DFT results

r2SCAN meta-GGA predicts that Sr2NiTaO6 in C2/m has a calculated least direct gap of 1.15 eV. HSE06 hybrid DFT gives Cs2AuCl4 in Cmmm a calculated least direct gap of 1.74 eV, a density of 3.91 g/cm³ and an energy above competing phases of 32 meV/atom. HSE06 hybrid DFT gives Pb2TiO4 in Imm2 a calculated least direct gap of 3.00 eV. HSE06 hybrid DFT predicts that Si2O3S in C2 has a calculated least direct gap of 6.06 eV. HSE06 hybrid DFT predicts that PbS in P63/mmc has a calculated least direct gap of 0.50 eV. When PbS (rocksalt, Fm-3m) is measured, the smallest direct gap is 0.41 eV (300 K, direct). HSE06 hybrid DFT predicts that KClF2 in I4/mcm has a calculated least direct gap of 5.07 eV. HSE06 hybrid DFT gives ZnTaO3F in Pc a calculated least direct gap of 5.92 eV. HSE06 hybrid DFT gives LiLu2SbO6 in R3 a calculated least direct gap of 5.46 eV, a density of 7.41 g/cm³ and an energy above competing phases of 51 meV/atom. HSE06 hybrid DFT predicts that RaBaPbTeO6 in P21/m has a calculated least direct gap of 4.06 eV, a density of 8.01 g/cm³ and an energy above competing phases of -1 meV/atom. r2SCAN+rVV10 predicts that CsAgBr2 in P3221 has a calculated least direct gap of 2.50 eV. HSE06 hybrid DFT predicts that K2AuO in Pnnm has a calculated least direct gap of 2.64 eV. HSE06 hybrid DFT gives TcClF3 in P-4n2 a calculated least direct gap of 3.02 eV.